We ran r2SCAN on Hf2VIr3 (space group R-3m) and found that its field gradient Vzz (Ir) is -19.8 ×10²¹ V/m², its field gradient's asymmetry (Ir) is 0.42, its quadrupole coupling size (Ir) is 391 MHz and its highest NQR line (Ir) is 201 MHz.

When La2Cu2Si (space group C2/m, monoclinic) is calculated with r2SCAN, the field gradient Vzz (Si) is 1.11 ×10²¹ V/m² and the field gradient's asymmetry (Si) is 0.22.